Calculations on Rh(CO)4 adsorbed on the Rh (111) facet with r2SCAN+rVV10//rev-vdW-DF2 (remark: the same calculation in rev-vdW-DF2 missed its lab check; a ligand is bound by another atom than usual; the slab's lower magnetic state isn't used) yield a formation energy relative to Rh(s), CH4(g), H2O(g) and H2(g) of 5.14 eV.
Calculations on CH3C(C)CHC(CH)CH3 adsorbed on the Ru (0001) facet with r2SCAN+rVV10//rev-vdW-DF2 (remark: the same calculation in rev-vdW-DF2 missed its lab check) yield an energy of formation from CH4(g) and H2(g) of 4.95 eV.
Calculations on Co(iPr-amd) adsorbed on Co/Si-terminated CoSi2(110) (iPr-amd: N,N'-diisopropylacetamidinate) with optB88-vdW//rev-vdW-DF2 (remark: the same calculation in rev-vdW-DF2 missed its lab check) yield a formation energy relative to Co(s), CH4(g), NH3(g) and H2(g) of 4.21 eV.
Calculations on atomic H adsorbed on Si-terminated C54-TiSi2(111) precovered with 4.4 CH3CH(CH3)O per nm² (1.36 nm² cell) with r2SCAN+rVV10//rev-vdW-DF2 (remark: the same calculation in rev-vdW-DF2 missed its lab check on clean surfaces; the surface itself rearranges; the layer has a lower arrangement that the search missed; the search may have missed a lower arrangement of the layer) yield a ΔEf (vs. H2(g)) of -0.48 eV and a weakening of adsorption relative to the clean surface (positive if weaker) of -0.17 eV.
Calculations on interstitial Cl in a non-crystalline In-Ga-Zn mixed oxide (In:Ga:Zn = 1:4:1 by moles of metal) (at a site where it rests at charge -1 as a chloride ion, with Cl bonded to Ga at 2.30 Å, In at 2.55 Å, Fermi level at the conduction band minimum, against ½Cl2) with HSE06 (remark: a learned potential made the glass; not checked against measurements; one site in one model; includes a lasting rearrangement of the glass) yield a ΔEf (charge -1) of -0.74 eV.
Calculations on a-HfO2/a-Al2O3 interface with a nearby oxygen vacancy (1.0 Å into the amorphous Al2O3 from interface 2, at a site bonded to 2 Al + 1 Hf, Fermi level at the VBM of amorphous HfO2, against O2 molecules) with HSE06 (remark: one site in one model; not converged with the cell's size; a lower structure may be missing; not checked against measurements) yield a ΔEf, charge state +2 of -1.29 eV.
Calculations on Mo(cyclo[CCHCHCHCH])Cp adsorbed on Si-terminated Mo5Si3(110) with rev-vdW-DF2 (remark: this method missed its lab check) yield a formation energy w.r.t. Mo(s) + CH4(g) + H2(g) of 9.66 eV.
Calculations on AlH(acac) adsorbed on Al-terminated θ-CuAl2(001) (acac: acetylacetonate) with optB88-vdW//rev-vdW-DF2 (remark: the same calculation in rev-vdW-DF2 missed its lab check; the surface itself rearranges) yield a formation energy relative to Al(s), CH4(g), H2O(g) and H2(g) of 1.70 eV.
Calculations on an interstitial N2 molecule in amorphous In-Ga-Zn oxide (In:Ga:Zn = 3:1:2) (at a site beside a void where it rests at charge 0 as an N2 molecule, with N bonded to Zn at 2.18 Å, and N bonded to Zn at 2.28 Å, Fermi level at the conduction band minimum, against N2 gas) with HSE06 (remark: a learned potential made the glass; not checked against measurements; without dispersion; one site in one model) yield a ΔEf (charge 0) of 1.49 eV.
Calculations on Si-terminated TiSi(210) (lattice constants b < c < a) with adsorbed TiCl2 with rev-vdW-DF2 (remark: this method missed its lab check) yield a formation energy w.r.t. Ti(s) + HCl(g) + H2(g) of -4.00 eV.
Calculations on a-HfO2/a-In2O3 interface with a nearby oxygen vacancy (6.5 Å into the amorphous In2O3 from interface 2, at a site bonded to 4 In, Fermi level at the VBM of amorphous In2O3, against O2 molecules) with HSE06 (remark: one site in one model; not converged with the cell's size; not checked against measurements) yield a ΔEf, charge state +1 of 1.43 eV and a ΔEf, charge state 0 of 3.43 eV.
With optB88-vdW//rev-vdW-DF2, we obtain for CHCHCCCHO adsorbed on the Mo (321) facet (remark: the same calculation in rev-vdW-DF2 missed its lab check) a reaction energy to form it from the gases CH4, H2O and H2 of 3.46 eV.
Calculations on a neutral Ta vacancy in Ta2N in P-31m (rich limits set by the pure elements or spontaneous vacancies, ignoring other compounds) with PBEsol on r2SCAN geometries (remark: not checked against measurements) yield an E_f (Ta-rich) of 2.77 eV and an E_f (N-rich) of 1.18 eV.
Calculations on interstitial O in amorphous Ga2O3 (at a site where it rests at charge 0 as a peroxide ion, with O bonded to Ga at 1.93 Å, Ga at 2.05 Å, and O bonded to Ga at 1.85 Å, Ga at 2.02 Å, Fermi level at the conduction band minimum, against ½O2) with HSE06 (remark: a learned potential made the glass; not checked against measurements, and a related check on crystals missed; one site in one model) yield a ΔEf (charge 0) of 1.27 eV and a ΔEf (charge -2) of -2.36 eV.
With HISS, we obtain for one added water molecule (whole or as two hydroxyls) in amorphous In-Ga oxide (In:Ga = 1:2) (mean over sites beside voids, Fermi level at the conduction band minimum, against water vapour) (remark: a learned potential made the glass; not checked against measurements, and a related check on crystals missed; without dispersion) a formation energy (charge 0, as two hydroxyls) of -0.87 eV and a formation energy (charge 0, as a whole molecule) of -0.07 eV.
Calculations on F_i in a-InGaZnO4 (quench rate 3 K/ps) (at a site where it rests at charge -1 as a fluoride ion, with F bonded to In at 2.17 Å, In at 2.23 Å, Zn at 2.47 Å, Fermi level at the conduction band minimum, against ½F2) with HISS (remark: a learned potential made the glass; not checked against measurements; one site in one model) yield a ΔEf (charge -1) of -3.54 eV.
Calculations on interstitial O in a non-crystalline In-Ga-Zn mixed oxide (In:Ga:Zn = 1:3:6 by moles of metal) (at a site where it rests at charge 0 as a peroxide ion, with O bonded to Ga at 1.92 Å, Zn at 2.02 Å, and O bonded to Zn at 2.05 Å, Zn at 2.06 Å, In at 2.65 Å, Fermi level at the conduction band minimum, against ½O2) with r2SCAN (remark: a learned potential made the glass; not checked against measurements, and a related check on crystals missed; a single hole may be bound too weakly; one site in one model) yield a ΔEf (charge -1) of 0.04 eV.
With HISS, we obtain for F_O in amorphous In-Ga-Zn-O (In:Ga:Zn = 4:1:1) (at an O site originally bonded to Ga at 1.82 Å, In at 2.11 Å, In at 2.17 Å, Fermi level at the conduction band minimum, against ½F2 and ½O2) (remark: a learned potential made the glass; not checked against measurements; one site in one model) a ΔEf (charge +1) of -0.96 eV and a ΔEf (charge -1) of 1.68 eV.
Calculations on interstitial O in a non-crystalline In-Ga-Zn mixed oxide (In:Ga:Zn = 1:2:1 by moles of metal) (at a site where it rests at charge 0 as a peroxide ion, with O bonded to Ga at 1.93 Å, Zn at 2.11 Å, and O bonded to Ga at 1.93 Å, In at 2.23 Å, Fermi level at the conduction band minimum, against ½O2) with DD-PBE0 (remark: a learned potential made the glass; not checked against measurements, and a related check on crystals missed; one site in one model) yield a ΔEf (charge 0) of 1.19 eV and a ΔEf (charge -2) of -2.00 eV.
Calculations on CH2C(ads) on nitrogen-terminated ε-TaN(10-11) with rev-vdW-DF2 (remark: this method missed its lab check) yield an energy of formation from CH4(g) and H2(g) of 1.38 eV.
Calculations on adsorbed OH on β-phase Mo2N(001) with a mixed Mo–N termination with RPBE//rev-vdW-DF2 (remark: the same calculation in rev-vdW-DF2 missed its lab check) yield an energy of formation from H2O(g) and H2(g) of -0.53 eV.
With r2SCAN+rVV10//rev-vdW-DF2, we obtain for CH2N on Si-terminated NbSi2(10-12) (remark: the same calculation in rev-vdW-DF2 missed its lab check; the surface itself rearranges) a reaction energy to form it from the gases CH4, NH3 and H2 of 0.75 eV.
With RPBE//rev-vdW-DF2, we obtain for CH3CH(C)OH adsorbed on the Co (0001) facet (remark: the same calculation in rev-vdW-DF2 missed its lab check) a reaction energy to form it from the gases CH4, H2O and H2 of 3.93 eV.
Calculations on one absorbed water molecule (undissociated or split into a hydroxyl pair) in an amorphous oxide with cation ratio In:Ga:Zn = 2:1:1 (at a site beside a void where it rests at charge 0 as two hydroxyls, with O bonded to Zn at 2.06 Å, In at 2.11 Å, and O bonded to Ga at 1.85 Å, Zn at 2.04 Å, Fermi level at the conduction band minimum, against water vapour) with HISS (remark: a learned potential made the glass; not checked against measurements, and a related check on crystals missed; without dispersion; one site in one model) yield a ΔEf (charge 0) of -1.42 eV.
Calculations on CH3N adsorbed on Si-terminated t-MoSi2(112) with rev-vdW-DF2 (remark: this method missed its lab check) yield a reaction energy to form it from the gases CH4, NH3 and H2 of 0.20 eV.
Calculations on interstitial F in amorphous In-Ga oxide (In:Ga = 1:1) (at a site where it rests at charge -1 as a fluoride ion, with F bonded to Ga at 1.82 Å, In at 2.42 Å, Fermi level at the conduction band minimum, against ½F2) with r2SCAN (remark: a learned potential made the glass; not checked against measurements; one site in one model; includes a lasting rearrangement of the glass) yield a ΔEf (charge -1) of -3.14 eV.
With HSE06, we obtain for an H interstitial near the Al2O3/GaN(0001) interface (3.7 Å into the amorphous Al2O3 from interface 1, the Ga face, (0001), of GaN against Al2O3, bonded to 1 O at charge +1, bonded to 2 Al at charge -1, Fermi level at the VBM of GaN, against H2 molecules) (remark: one site in one model; its depth differs with its charge; not checked against measurements) a ΔEf, charge state +1 of -2.19 eV.
Calculations on interstitial oxygen near the interface of SiO2 on Si3N4 (5.5 Å into the amorphous SiO2 from interface 1, bonded to 2 Si at charge 0, bonded to 2 Si at charge -2, Fermi level at the VBM of amorphous Si3N4, against O2 molecules) with r2SCAN (remark: one site in one model; not converged with the cell's size; its depth differs with its charge; not checked against measurements) yield a ΔEf, charge state -2 of 2.89 eV.
Calculations on NH2(ads) on CoAl(110) with Al/Co termination with r2SCAN+rVV10//rev-vdW-DF2 (remark: the same calculation in rev-vdW-DF2 missed its lab check; the slab's lower magnetic state isn't used) yield an energy of formation from NH3(g) and H2(g) of -0.73 eV.
With optB88-vdW//rev-vdW-DF2, we obtain for SiHCH3 adsorbed on Ni/Si-terminated NiSi(111) (remark: the same calculation in rev-vdW-DF2 missed its lab check) a reaction energy to form it from the gases CH4, SiH4 and H2 of -0.55 eV.
Calculations on CH3CHCH adsorbed on Ru/Si-terminated CsCl-type RuSi(110) with rev-vdW-DF2 (remark: this method missed its lab check) yield an energy of formation from CH4(g) and H2(g) of 2.35 eV.
Calculations on Al(dmap)(CH3) adsorbed on Al/Ni-terminated NiAl(110) (dmap: 1-dimethylamino-2-propoxide) with rev-vdW-DF2 (remark: this method missed its lab check) yield a formation energy relative to Al(s), CH4(g), H2O(g), NH3(g) and H2(g) of 1.89 eV.